GeBiSbTe₄, two-dimensional (2D) nanosheet
functional: GGA-PBE
remark: doubtful
ionization energy: 5.10 eV